Calculated properties

Formula  Space group  Case  Theory  PKA kinetic energy at t = 864.98 fs [eV]  PKA kinetic energy at t = 1292.48 fs [eV]  PKA kinetic energy at t = 1937.48 fs [eV]
GaSb  F-43m  recoiling Sb atom, bonded to 4 Ga, 144-atom cell at 0 K, kicked about 3° off [100], 52° from pointing at a bonded neighbour, on a line that passes 2.0 Å from the Ga atom 4.7 Å ahead, one trajectory after a recoil of 13.1 eV  r²SCAN molecular dynamics  0.51  0.22  0.08